SrSnS₂(001) (No. 14), S-terminated, with Sn beneath, from the bulk band edges / HSE06 hybrid DFT / electron affinity 2.57 eV
Bi₃PS₃(001) (No. 11), S-terminated, with Bi₂P beneath, from the bulk band edges / HSE06 hybrid DFT / electron affinity 3.86 eV
Li₈PtO₆(0001) (No. 148), terminated by 3 Li, with 3 O beneath, from the bulk band edges / HSE06 hybrid DFT / electron affinity 0.02 eV
NiAs-type BeSe(101̄0), Se-terminated, with 2 Be beneath, from the bulk band edges / r2SCAN meta-GGA / electron affinity 4.99 eV
Ca₄MgTe₅(0001) (No. 166), terminated by half a plane of Mg, with Te beneath, from the bulk band edges / r2SCAN+rVV10 / electron affinity 2.85 eV
ordered Mg₀.₂Hg₀.₈S(001) (No. 119), terminated by half a plane of Hg, with S, Hg, S and Mg beneath, from the bulk band edges / HSE06 hybrid DFT / electron affinity 4.99 eV
K₃BP₂(110) (No. 15), P-terminated, with K beneath, from the bulk band edges / HSE06 hybrid DFT / electron affinity 1.59 eV
Ca₄Ta₂O₉(001) (No. 14), terminated by half a plane of Ca, with O beneath, from the bulk band edges / r2SCAN meta-GGA / electron affinity -0.19 eV
ordered Sb₂Se₁.₅S₁.₅(010) (No. 26), S-terminated, with Sb, Se, Se and Sb beneath, from the bulk band edges / r2SCAN+rVV10 / electron affinity 4.85 eV
Na₂Cu₂ZrS₄(001) (No. 12), Na-terminated, with S beneath, from the bulk band edges / r2SCAN meta-GGA / electron affinity 2.53 eV
Zr₆O₁₁(010) (No. 25), Zr₃O₅-terminated, with Zr₃O₆ beneath, from the bulk band edges / HSE06 hybrid DFT / electron affinity 2.07 eV
ZnB₂O₄(010) (No. 15), terminated by 2 O, with Zn and 2 B beneath, from the bulk band edges / r2SCAN meta-GGA / electron affinity 3.02 eV